Simulation summary

We ran r²SCAN on O on S's site at the S core of the 30° Shockley partial in ZnS (F-43m) (Burgers vector 1/6⟨112⟩, line along ⟨110⟩, glide plane (111), core structure: glide set, unreconstructed, one defect per 15.2 Å of line) and found that its nearest-neighbor distance of O at the dislocation core, charge state 0 is 1.89 Å, its net atomic charge of O at the dislocation core from Löwdin population analysis, charge state 0 is -1.27 e, its core-centre distance of the minimum-energy site, charge 0 is 0.5 Å and its Voronoi excess volume, before segregation, of its most favourable core site at charge 0 is 10.1 %.
When interstitial B in Ta2N (P-31m) (another low site, B next to 6 Ta and 1 N, host N displaced off the lattice sites, 2.09 Å from the nearest ideal Ta site) is calculated with r²SCAN, the shortest B-Ta interatomic distance is 2.16 Å, the shortest B-N interatomic distance is 2.68 Å and the distance from B to the nearest N vacancy is 2.4 Å.
When W on Zn's site with added H near the interface of amorphous HfO2 on amorphous InGaZn4O7 (2.7 Å into the amorphous InGaZn4O7 from interface 1) is calculated with r²SCAN (remark: one site in one model; one charge is only metastable; the glass itself may hold the carrier; includes a wider rearrangement of the stack; not checked against measurements), the thermodynamic charge-state transition energy (+3/+2) measured from the valence band top of amorphous InGaZn4O7 is 1.81 eV.
We ran PBEsol on the band of the bend of OH bonded to Hf and Si (one mode per cell) at the reacting site after the step Ge-O-H* + Hf(NMe2)4 → Ge-O-Hf(NMe2)3* + HNMe2 (earlier: GeCl4 binds at O-H and loses Cl as HCl, then H2O replaces the grafted group's Cl with OH, releasing HCl (three times)) on SiO2(101) (α-cristobalite, 4.9 single silanols/nm²) (slab model with a cell area of 1.6 nm²) (remark: not checked against measurements; the product may have lower forms) and found that its infrared intensity I⊥ (per cell, field perpendicular to the surface plane) is 120 km/mol.
We ran r²SCAN on cleavage along a (0001) plane doped with Pt at Ru sites in Ru (ruthenium) (P6_3/mmc, #194) (3.95 Pt atoms/nm² (1 per 4 primitive surface cells), charge-neutral supercell, cleaved between atomic layers 2.13 Å apart) and found that its decohesion energy without relaxation at a separation of 2.2 Å beyond the equilibrium interplanar spacing is 4.935 J m⁻² and its unrelaxed W_sep at large separation is 5.361 J m⁻².
We ran r2SCAN+rVV10 on the etch step *ZnF + HF(g) → *ZnF-F + H (on 1 O), where F is shared with Zn and Zn (HF splitting its H-F bond) on fluorinated wurtzite ZnO(10-10), with 11.9 F per nm² (at a site with one Zn that starts bonded to O at 1.88, O at 1.93, O at 1.99 and F at 2.05 Å, 1.34 nm² cell) (remark: the saddle covers only a later part of the step; the surface is metastable, as it has a lower form) and found that its Zn-F distance at the transition state (a bond that the reaction forms) is 2.29 Å and its scissile F–H bond length in the transition structure is 1.63 Å.
We ran HSE06 on r2SCAN+rVV10 geometries on a polar o-phase (Pca21) HfO2 (011) film with 8 layers of metal ions and vacuum on both sides (polar c axis, 1 O replaced by N on the positive surface and as many H⁺ adsorbed on the negative surface per 37 Å² cell) (remark: not checked against measurements; the bare film is only metastable) and found that its reaction energy per pair of surface charges added to the bare film, consuming NH3 and releasing H2O (negative = favorable) is 0.332 eV.
When the etch step (*Ge)(*GeH)2Ge(NH2) + H2O(g) → (*Ge)(*GeH)Ge(NH2)(OH) + *GeH2 (H2O breaking the Ge-Ge chain bond) on H-terminated Ge(110) (one H per surface Ge atom) (lateral cell size: 1.36 nm²) is calculated with HSE06-D3(BJ)//r2SCAN+rVV10 with a ωB97M-V cluster correction (remark: r2SCAN+rVV10 missed its lab check on barriers), the barrier height ΔE‡ above the adsorbed pre-reaction complex is 2.38 eV, the transition-state energy minus the sum of the isolated reactant energies is 2.04 eV and the activation energy of the reverse reaction is 1.11 eV.
When a bilayer of GaSe-type GaInS2 (S-In-Ga-S from the bottom) on GaSe-type GaInS2 (S-Ga-In-S from the bottom) in AbbA BccB stacking (sites lettered from the bottom, anions in capitals) is calculated with rev-vdW-DF2 (remark: not checked against measurements), the Ev vs. top-surface vacuum level is -6.084 eV and the CB edge position vs. top vacuum level is -4.680 eV.
We ran r2SCAN+rVV10 on r2SCAN geometries on the recoil ejection of SiO from the surface of β-Si3N4(10-10) (bare, then 2 N exchanged for 3 O, 3.0/nm²) (SiO (bridging ligands included) kicked normal to and out of the surface, 1 Si-N, 2 Si-O and 1 O-Si bonds to the surface, Si lying 1.04 Å below the top atom, 1.32 nm² lateral cell, 0 K) (remark: not checked against measurements) and found that its frozen-geometry removal energy E_rem of neutral SiO is 15.66 eV.
When a ferroelectric Pca2_1 ZrO2(001) film sandwiched between Mo(110) electrodes under short-circuit conditions (8 cation planes thick, bcc Mo strained to fit the film, abrupt single-domain model, polarization counted from cubic fluorite, with 1/2 O added and 1/2 H added for each outermost cation at its top interface, polarized away from the top interface) is calculated with HSE06 band edges on the r2SCAN+rVV10 line-up (remark: this method missed its lab check), the electron Schottky barrier height with polarization pointing away from the interface is 1.66 eV, the n-type Schottky barrier with polarisation pointing towards the interface is 1.79 eV, the Φp (P pointing away from the interface) is 3.88 eV and the hole barrier Φh at the interface with positive bound polarization charge is 3.75 eV.
We ran r2SCAN+rVV10 on a free-standing (211) slab of antipolar orthorhombic (Pbca) Hf0.5Zr0.5O2 with 5 cation layers (indexing basis (a, b, c) = (10.0, 5.2, 5.1) Å, interleaved Hf and Zr planes, ε∥ = +3% (biaxial), both faces bare) (remark: not checked against measurements; it may have no barrier to the lower form; only metastable) and found that its cation interlayer distance d_1,2, counted from the higher-vacuum-level face is 2.863 Å, its cation interlayer distance d_2,3, counted from the higher-vacuum-level face is 2.823 Å, its cation interlayer distance d_3,4, counted from the higher-vacuum-level face is 2.823 Å and its cation interlayer distance d_4,5, counted from the higher-vacuum-level face is 2.867 Å.
When the transition state for conversion of SnCl2 and HI into SnClI and HCl by homogeneous vapor-phase protonolysis (singlet pathway) is calculated with ωB97X-D3(BJ), the Sn-Cl distance (breaking bond) is 2.54 Å, the bond order (Mayer) of the Sn–Cl bond undergoing cleavage is 0.65, the H-I distance (breaking bond) is 1.77 Å, the bond order (Mayer) of the H–I bond undergoing cleavage is 0.63, the bond-forming Sn···I distance is 2.96 Å and the Mayer bond order of the forming Sn-I bond is 0.55.
We ran harmonic transition-state theory on RPBE//rev-vdW-DF2 on the surface reaction CCHCHCC_ads → CHCC_ads + CHC_ads over Cu(111) and found that its log10 of the forward rate constant in s⁻¹ at 200 °C is -9.3, its log10 of the forward rate constant in s⁻¹ at 300 °C is -5.3, its log10 of the forward rate constant in s⁻¹ at 400 °C is -2.4 and its log₁₀(k_−1/s⁻¹), reverse step, per site with θ = 1 for each reacting adsorbate, T = 300 °C is 8.2.
We ran CCSD(T)//ωB97X-D3(BJ) on the gas-phase dissociative electron attachment e⁻ + NiCl2(SMe2) → NiCl(SMe2)⁻ + Cl (remark: not checked against measurements; a large triples correction) and found that its 0 K thermochemical threshold energy is 1.85 eV.
We ran B3LYP-D4/C-PCM on the third transition state in the aqueous cleavage of the Ta-O bond of TaO(OH)2-OTaO(OH)2 (a cluster model of Ta2O5) by two HF (3 further explicit waters, etchant at 1 mol/L, its parts already together, a path on which the metal first binds the new group; at this point: 2 H transfers) and found that its unsigned wavenumber of the imaginary mode is 714 1/cm.
When (Zn + Ta)-doped rutile TiO2 (12-f.u. cell, Ti sites substituted with 4 Zn and 8 Ta) (most stable ordering found, relaxed to zero stress, space group P42/mnm, a ≤ b in the undistorted rutile cell, single domain at 0 K, clamped lattice) is calculated with r2SCAN+rVV10 with PBEsol's Born charges and ε∞ (remark: this method missed its lab check; its force constants are noisier than usual; undoped rutile TiO2 comes out much too soft), the directionally averaged static relative permittivity εr is 36.9, the static dielectric constant along a is 38.3, the b-axis static dielectric constant is 38.3 and the c-axis static κ is 34.1.
When a Rh-for-In substitution (Rh_In) in c-indium oxide (charge +2, spin 1, on the In site with 6 O at a mean 2.18 Å, about Ci symmetry, nucleus: In with 6 O at 2.12 to 2.28 Å, 3.35 Å from the atom with the most spin, mean of 2 alike) is calculated with DD-PBE0 on HSE06 geometries, the NQCC of ¹¹⁵In is 156 MHz and the integrated spin magnetization in the atom's Voronoi volume is -0.001 electrons.
We ran r²SCAN on a Zn atom (bonded to 4 O; 2.92 Å from the defect) at an O vacancy (charge 0; the missing O was bonded to 2 In and 2 Zn; nearest metals In at 1.5 Å, Zn at 1.9 Å, Zn at 2.4 Å, In at 2.5 Å and Zn at 2.9 Å) in amorphous InZnO_x (In/Zn = 1/2) (remark: such values missed their lab check; a learned potential made the glass; includes a lasting rearrangement of the glass) and found that its electric quadrupole interaction constant C_Q(⁶⁷Zn) is 20.8 MHz and its quadrupolar asymmetry parameter ηQ is 0.47.
We ran HSE06 on r2SCAN geometries on an O atom (bonded to 3 Ga at 1.82 to 1.93 Å) (the 3rd highest in coupling of 3 such) in amorphous Ga2O3 (a-Ga2O3) (defect-free quenched configuration #5) (remark: such values missed their lab check; a learned potential made the glass) and found that its ¹⁷O C_Q is 4.64 MHz.
We ran ωB97M-V/SMD//B3LYP-D4 with no outer waters on the aqueous equilibrium [La(C6H4O2)(H2O)7]⁺ + C6H4O2²⁻ ⇌ [La(C6H4O2)2(H2O)5]⁻ + 2 H2O (ligand, in any protonation state: catecholate) (remark: this method missed its lab check; the method's mean absolute error on like measurements is 9.3 log units) and found that its log10 of the complex formation constant at 25 °C is 15.0 and its standard Gibbs energy of reaction (ΔrG°) at 25 °C is -85.9 kJ mol⁻¹.
We ran r2SCAN on HSE06 geometries on Ca on Ga's site next to a vacancy of N in wurtzite GaN (P63mc) (charge +1, spin 1/2, about Cs symmetry, nucleus: Ga with 3 N at 1.88 to 1.90 Å, with the most spin, mean of 2 alike) and found that its ⁶⁹Ga quadrupole coupling constant is 74.2 MHz and its integrated spin magnetization in the atom's Voronoi volume is 0.179 electrons.
We ran ωB97M-V/C-PCM//B3LYP-D4 on the aqueous cleavage of the Si-Si bond of SiH2-Si on an edge of a ten-atom cage cut from silicon and capped with H, as on a (100) face (a cluster model of silicon) by HF (3 further explicit waters, etchant at 1 mol/L, associative path) (remark: this method missed its lab check; the change with temperature is unreliable; rough, as its top isn't a saddle) and found that its log₁₀(k_TST/s⁻¹) per bond (80 °C, [etchant] = 1 M) is -5.8.
When the gas-phase oxidative addition of CH3OH to Cu(acac) to form CuH(CH3O)(acac) (acac: acetylacetonate) is calculated with PW6B95-D3(BJ)//ωB97X-D3(BJ) (remark: the same calculation in ωB97M-V missed its lab check on transition metals' reaction enthalpies; a species has a lower, rearranged form), the heat of reaction ΔH at 298 K is 105.4 kJ mol⁻¹.
We ran rev-vdW-DF2//r2SCAN+rVV10 on the reaction NH2N(CH3)2(g) → NH2* + N(CH3)2* (dissociative adsorption; NH2 goes to the Sb atom and N(CH3)2 to the Ga atom) at two bonded surface atoms (bare Ga and bare Sb) on clean GaSb(110) surface (1.58 nm² simulation cell) (remark: not checked against measurements) and found that its E_ads before reaction (negative = bound) is -1.13 eV and its energy of the product relative to the separated reactants is -1.26 eV.
We ran PBEsol on Zr diffusion along the coincident-site Cu(111)/TaN(0001) heterointerface (Ta-terminated, WC-type TaN) (near-coincidence 4:3 cell, rotated through 30°, TaN layer under -0.6% and -0.6% in-plane strain) (remark: the same calculation in r2SCAN missed its lab check; an idealized interface) and found that its E_segr vs the solute in its ground-state site in bulk Cu (<0 = bound) is -0.19 eV.
We ran harmonic transition-state theory on RPBE//rev-vdW-DF2 on the reaction Al(C2H5)3F* → Al(C2H5)3* + F* on Al/Ru-terminated RuAl(110) (remark: a bond is so stretched that an adsorbate may be little more than its pieces) and found that its log10 of the forward rate constant in s⁻¹ at 200 °C is 10.4, its log10 of the forward rate constant in s⁻¹ at 300 °C is 10.8 and its log10 of the forward rate constant in s⁻¹ at 400 °C is 11.1.
We ran r²SCAN on the 12 O atoms (those within 4 Å of the defect) at an O vacancy (charge +2; the missing O was bonded to 1 In and 2 Ga; nearest metals Ga at 2.1 Å, In at 2.3 Å, Ga at 3.1 Å, Ga at 3.5 Å and In at 3.6 Å) in amorphous InGaO_x (In/Ga = 1/5) (remark: not checked against measurements; a learned potential made the glass; without the cell's charged background, about 0.2 eV higher per unit of positive charge) and found that its initial-state ⟨EB(defect) − EB(no defect)⟩ for the O 1s level of the same atoms is 0.36 eV.
When a La-for-Al substitution next to a La-for-Al substitution (La_Al–La_Al) in corundum (alumina) (energetically preferred configuration in each charge state) is calculated with r²SCAN (remark: not checked against measurements), the relaxation volume ΔV_rel of the 0 charge state is 35.7 Å^3, the dE_f/dε for biaxial strain in the (001) plane, tension positive, q = 0 is -1218 meV/%, the strain derivative of the defect formation energy for uniaxial stress along [100] (tensile strain positive), charge state 0, minimum over defect orientations is -455 meV/% and the strain derivative of the defect formation energy for uniaxial stress along [100] (tensile strain positive), charge state 0, maximum over defect orientations is -414 meV/%.
We ran PBEsol on HSE06 geometries on interstitial H (charge +1; 4.6 Å into the 4H-SiC from the interface at the Si face (0001) of 4H-SiC; nearest its centre are H at 0.0 Å, C at 1.1 Å and Si at 1.8 Å) in a stack of Al2O3 on (0001)-oriented SiC (4H polytype) (remark: atoms' shifts narrowly missed their lab check; one small model of the interface) and found that its initial-state shift in the 1s binding energy of one carbon atom caused by the defect centered 1.1 Å away is 1.38 eV, its initial-state shift in the 2p binding energy of one silicon atom caused by the defect centered 1.8 Å away is 1.09 eV, its initial-state shift in the 1s binding energy of one carbon atom caused by the defect centered 2.1 Å away is 0.64 eV, its initial-state contribution to the defect-induced Si 2p binding-energy shift ΔEB, averaged over 2 atoms at a distance of 2.1 Å from the defect center is 0.58 eV, its initial-state contribution to the defect-induced C 1s binding-energy shift ΔEB, averaged over 2 atoms at a distance of 2.4 Å from the defect center is 0.46 eV and its initial-state contribution to the defect-induced Si 2p binding-energy shift ΔEB, averaged over 2 atoms at a distance of 2.6 Å from the defect center is 0.42 eV.
We ran r2SCAN+rVV10 on rev-vdW-DF2 geometries on an ordered monolayer of the alcohol C10H5F17O (R-OH → RO* + ½ H2, R = 1H,1H,2H,2H-perfluorodecyl) on clean molybdenum (110) surface (1-molecule cell, 2.86 molecules/nm²) (remark: not checked against measurements) and found that its ΔE_rxn per molecule (vs uncoated surface + gas, negative if favourable) is -2.67 eV and its surface work function prior to functionalisation is 4.76 eV.
We ran ωB97M-V/SMD//B3LYP-D4 with no outer waters on [Ge(C6H4O2)2(OH)2]²⁻(aq) (octahedral, singlet, ligand bound by 4 phenolic O; ligand, in any protonation state: catecholate) and found that its lowest Wiberg bond order from Ge to the ligand's phenolic O is 0.48, its highest Wiberg bond order from Ge to the ligand's phenolic O is 0.50 and its WBI of the Ge–O(hydroxide) bond is 0.61.